crystal	symmetry	theory	remark	result
In(101) on Nb2O5(100)	-	r2SCAN+rVV10	-	spacing 2.33 Å
BaO(100)/Nd2O2Te(102) heterostructure	-	r2SCAN+rVV10 with HSE06 band edges	4f levels left out	valence offset (film less substrate) -1.57 eV; conduction offset (film less substrate) -0.512 eV
calcium acetylide (CaC2)	I4/mmm	HSE06	-	calculated least direct gap 3.72 eV
β-Al0.75In0.25GaO3/β-Ga2O3 on β-Ga2O3(010)	-	a dielectric-dependent hybrid with spin–orbit coupling	-	electron barrier from the first layer into the second -0.518 eV; calculated first layer's gap 5.54 eV; calculated second layer's gap 5.04 eV
CrSi/InGaP2(001) Schottky contact	-	r2SCAN	-	interface energy 1.53 J/m²
tetragonal BaTiO3(100) with a CdTe(100) overlayer, lattice match 2	-	r2SCAN+rVV10	-	work of separation 0.596 J/m²; shortest distance across 2.19 Å; interface dipole 2.65 eV
ZrSiO4(100) with a CaF2(111) overlayer	-	r2SCAN+rVV10	-	work of separation 1.21 J/m²; shortest distance across 2.03 Å; interface dipole -0.800 eV
La3AlO6	Cmc21	r2SCAN	-	work of adhesion to Ag(001) by r2SCAN 0.44 J/m²; energy of the interface with Ag(001) by r2SCAN 1.44 J/m²; wetting ratio with Ag(001) by r2SCAN 0.22
Ag2ZnSnS4(001) with an Al(100) overlayer	-	r2SCAN+rVV10	this method failed a lab check: work of separation	work of separation 1.05 J/m²
2D heterostructure WSe2/InSe	-	r2SCAN+rVV10	-	binding energy 14.3 meV/Å²; spacing 3.52 Å; interface dipole -0.0443 eV
tetragonal HfO2(101) with a SrF2(111) overlayer	-	r2SCAN+rVV10	-	work of separation 1.09 J/m²; shortest distance across 2.09 Å; interface dipole -1.31 eV
PtGe2(110) with a V(110) overlayer, lattice match 3	-	r2SCAN+rVV10	-	work of separation 3.34 J/m²; shortest distance across 2.37 Å; contact potential 0.596 eV